When InNbNi2 (Fm-3m) is calculated with r²SCAN, the atomic volume is 14.5 Å³ per atom.
When AuAgTa (P4/nmm) is calculated with r²SCAN, the atomic volume is 17.4 Å³ per atom.
When Al2Zr8C3N3 (P-3m1) is calculated with r²SCAN, the atomic volume is 14.8 Å³ per atom.
We ran r²SCAN on Mg5Ag2Ga (Pbam) and found that its atomic volume is 19.1 Å³ per atom.
When Tl2Ra2Cu2HgO8 (I4mm) is calculated with r²SCAN, the atomic volume is 15.1 Å³ per atom.
We ran r²SCAN on Zn3PdLa3 (Imm2) and found that its atomic volume is 25.2 Å³ per atom.
When Fr2TeBr4Cl2 (I4/mmm) is calculated with r2SCAN+rVV10, the atomic volume is 35.3 Å³ per atom.
We ran r2SCAN+U on GdNi7O12 (Im-3) and found that its atomic volume is 9.3 Å³ per atom.